Simulation summary

An F atom (bonded to 2 Zn of the surface) of reacted MoF6 (split into F5MoO (with O from the slab, on Zn) and F (on Zn)) on fluorinated wurtzite ZnO(10-10), with 11.9 F per nm² (coverage 0.75 per nm²) was studied in r2SCAN+rVV10 (remark: the surface is metastable, as it has a lower form; other products may be lower), where its minimum adsorbate–substrate bond length d(F–Zn) equals 1.95 Å, its d_max(F–Zn_surf) equals 2.00 Å and its height along the surface normal, measured from the adsorbate-free slab's topmost heavy atom equals -2.1 Å.